With DFT-r2SCAN, we obtain for tetragonal Ru3Sc2Y (space group No. 123) a Sc–Ru nearest-neighbor distance of 2.78 Å and an Y–Ru nearest-neighbor distance of 2.90 Å.
Calculations on monoclinic BiAu2Pd6 (space group No. 12) with DFT-r2SCAN yield a Pd–Au nearest-neighbor distance of 2.72 Å, a Pd–Pd nearest-neighbor distance of 2.73 Å and a Pd–Bi nearest-neighbor distance of 2.83 Å.
With r2SCAN+rVV10, we obtain for KLiPu2Te4 (space group Cmcm) a Li–Te nearest-neighbor distance of 2.71 Å, a Pu–Te nearest-neighbor distance of 3.13 Å and a K–Te nearest-neighbor distance of 3.48 Å.
Calculations on SrCuSbSe3 (space group P21/m) with r2SCAN+rVV10 yield a Cu–Se nearest-neighbor distance of 2.46 Å, a Sb–Se nearest-neighbor distance of 2.84 Å and a Sr–Se nearest-neighbor distance of 3.12 Å.